Computed values

Bi3YO4Cl4 (Pmm2) by r2SCAN+rVV10 -> number of electrons in occupied 2p states per O atom 5.0, occupied O 2p band center relative to the valence band maximum -2.44 eV, number of electrons in occupied 3p states per Cl atom 5.5, occupied Cl 3p band center relative to the valence band maximum -1.71 eV
potassium barium technetium oxide KBa2TcO6 (P2_1/c) by r2SCAN -> number of electrons in occupied 3p states per K atom 5.9, occupied K 3p band center relative to the valence band maximum -11.51 eV, number of electrons in occupied 5p states per Ba atom 5.9, occupied Ba 5p band center relative to the valence band maximum -10.61 eV, number of electrons in occupied 4d states per Tc atom 4.2, occupied Tc 4d band center relative to the valence band maximum -4.49 eV
intermetallic YMg3Cu2 (P6_3/mmc) by r2SCAN -> number of electrons in occupied 4d states per Y atom 2.6, mean energy of the filled yttrium 4d states measured from the Fermi level -1.66 eV, number of electrons in occupied 3d states per Cu atom 9.8, mean energy of the filled copper 3d states measured from the Fermi level -2.99 eV
intermetallic ZrRh2 (P6_3/mmc) by r2SCAN -> number of electrons in occupied 4d states per Zr atom 2.8, mean energy of the filled zirconium 4d states measured from the Fermi level -3.05 eV, number of electrons in occupied 4d states per Rh atom 8.3, mean energy of the filled rhodium 4d states measured from the Fermi level -2.70 eV
intermetallic Ta2NbCo9 (R-3m) by r2SCAN -> number of electrons in occupied 5d states per Ta atom 4.1, mean energy of the filled tantalum 5d states measured from the Fermi level -3.15 eV, number of electrons in occupied 4d states per Nb atom 4.4, mean energy of the filled niobium 4d states measured from the Fermi level -3.10 eV, number of electrons in occupied 3d states per Co atom 7.9, mean energy of the filled cobalt 3d states measured from the Fermi level -1.97 eV
cesium silver strontium fluoride Cs4Ag3SrF12 (Im-3m) by r2SCAN -> number of electrons in occupied 5p states per Cs atom 5.9, mean energy of the filled cesium 5p states measured from the Fermi level -6.67 eV, number of electrons in occupied 4d states per Ag atom 9.3, mean energy of the filled silver 4d states measured from the Fermi level -2.86 eV, number of electrons in occupied 2p states per F atom 5.7, mean energy of the filled fluorine 2p states measured from the Fermi level -3.32 eV
intermetallic LaAu9Sn2 (R-3m) by r2SCAN -> number of electrons in occupied 5d states per La atom 2.0, mean energy of the filled lanthanum 5d states measured from the Fermi level -3.37 eV, number of electrons in occupied 4f states per La atom 0.2, mean energy of the filled lanthanum 4f states measured from the Fermi level -2.61 eV, number of electrons in occupied 5d states per Au atom 9.7, mean energy of the filled gold 5d states measured from the Fermi level -4.57 eV
Cu4Sr2SbAs3 (P-4m2) by r2SCAN -> number of electrons in occupied 4s states per As atom 1.8, mean energy of the filled arsenic 4s states measured from the Fermi level -11.15 eV, number of electrons in occupied 4p states per As atom 4.3, mean energy of the filled arsenic 4p states measured from the Fermi level -3.30 eV
HfTiRh4Zn2 (P4/mmm) by r2SCAN -> number of electrons in occupied 5d states per Hf atom 3.0, mean energy of the filled hafnium 5d states measured from the Fermi level -3.43 eV, number of electrons in occupied 3d states per Ti atom 2.7, mean energy of the filled titanium 3d states measured from the Fermi level -2.85 eV, number of electrons in occupied 4d states per Rh atom 8.5, mean energy of the filled rhodium 4d states measured from the Fermi level -3.09 eV
Y4SbTe2S (P2/m) by r2SCAN+rVV10 -> number of electrons in occupied 4d states per Y atom 2.2, mean energy of the filled yttrium 4d states measured from the Fermi level -3.35 eV, number of electrons in occupied 5s states per Sb atom 1.4, mean energy of the filled antimony 5s states measured from the Fermi level -10.11 eV, number of electrons in occupied 5p states per Sb atom 3.8, mean energy of the filled antimony 5p states measured from the Fermi level -3.14 eV
FeAsSe (Pmn2_1) by r2SCAN -> number of electrons in occupied 3d states per Fe atom 6.9, mean energy of the filled iron 3d states measured from the Fermi level -2.27 eV, number of electrons in occupied 4s states per As atom 1.7, mean energy of the filled arsenic 4s states measured from the Fermi level -11.38 eV, number of electrons in occupied 4p states per As atom 3.4, mean energy of the filled arsenic 4p states measured from the Fermi level -3.94 eV
SnN7H16Se3 (P-1) by r2SCAN+rVV10 -> number of electrons in occupied 5s states per Sn atom 1.3, occupied Sn 5s band center relative to the valence band maximum -7.53 eV, number of electrons in occupied 5p states per Sn atom 1.9, occupied Sn 5p band center relative to the valence band maximum -3.62 eV, number of electrons in occupied 2p states per N atom 3.8, occupied N 2p band center relative to the valence band maximum -6.32 eV
Cr3Ti(PO4)6 (P1) by r2SCAN+U -> number of electrons in occupied 2p states per O atom 4.9, occupied O 2p band center relative to the valence band maximum -3.21 eV
BaIn3Sn (Imm2) by r2SCAN -> number of electrons in occupied 5s states per Sn atom 1.3, mean energy of the filled tin 5s states measured from the Fermi level -7.77 eV, number of electrons in occupied 5p states per Sn atom 2.9, mean energy of the filled tin 5p states measured from the Fermi level -2.97 eV
FePTe (P2_1/c) by r2SCAN -> number of electrons in occupied 5p states per Te atom 4.0, occupied Te 5p band center relative to the valence band maximum -3.64 eV
C4H8Cl4O2Te (Cmcm) by r2SCAN+rVV10 -> number of electrons in occupied 2p states per C atom 2.7, occupied C 2p band center relative to the valence band maximum -5.23 eV, number of electrons in occupied 1s states per H atom 0.7, occupied H 1s band center relative to the valence band maximum -5.10 eV, number of electrons in occupied 2p states per O atom 4.5, occupied O 2p band center relative to the valence band maximum -4.14 eV
Ta2Nb3W (Cmmm) by r2SCAN -> number of electrons in occupied 5d states per Ta atom 3.9, mean energy of the filled tantalum 5d states measured from the Fermi level -1.67 eV, number of electrons in occupied 4d states per Nb atom 4.3, mean energy of the filled niobium 4d states measured from the Fermi level -1.84 eV, number of electrons in occupied 5d states per W atom 4.9, mean energy of the filled tungsten 5d states measured from the Fermi level -1.93 eV
intermetallic NbNiCuAl (F-43m) by r2SCAN -> number of electrons in occupied 3p states per Al atom 2.6, mean energy of the filled aluminum 3p states measured from the Fermi level -3.88 eV
RaPaP2O8 (C2/c) by r2SCAN -> number of electrons in occupied 2p states per O atom 4.9, occupied O 2p band center relative to the valence band maximum -5.79 eV
AgZnScCl6 (P-31c) by r2SCAN -> number of electrons in occupied 4d states per Ag atom 9.9, occupied Ag 4d band center relative to the valence band maximum -1.41 eV, number of electrons in occupied 3d states per Zn atom 10, occupied Zn 3d band center relative to the valence band maximum -5.74 eV, number of electrons in occupied 3d states per Sc atom 1.5, number of electrons in occupied 3p states per Cl atom 5.5
Nb2WO7F (Cmmm) by r2SCAN+U -> number of electrons in occupied 4d states per Nb atom 2.5, mean energy of the filled niobium 4d states measured from the Fermi level -6.58 eV, number of electrons in occupied 5d states per W atom 3.1, mean energy of the filled tungsten 5d states measured from the Fermi level -6.52 eV, number of electrons in occupied 2p states per O atom 4.8, mean energy of the filled oxygen 2p states measured from the Fermi level -5.43 eV
YNb6Cl18 (R-3) by r2SCAN+rVV10 -> number of electrons in occupied 4d states per Y atom 1.6, number of electrons in occupied 4d states per Nb atom 3.8, occupied Nb 4d band center relative to the valence band maximum -3.33 eV, number of electrons in occupied 3p states per Cl atom 5.3, occupied Cl 3p band center relative to the valence band maximum -4.37 eV
bismuth palladium oxide Bi2Pd2O7 (Fd-3m) by r2SCAN -> number of electrons in occupied 2p states per O atom 4.9, occupied O 2p band center relative to the valence band maximum -3.59 eV
Y2Pd4ZnGe3 (P-4m2) by r2SCAN -> number of electrons in occupied 4d states per Y atom 2.0, mean energy of the filled yttrium 4d states measured from the Fermi level -2.37 eV, number of electrons in occupied 4d states per Pd atom 9.3, mean energy of the filled palladium 4d states measured from the Fermi level -3.69 eV, number of electrons in occupied 3d states per Zn atom 10, mean energy of the filled zinc 3d states measured from the Fermi level -7.43 eV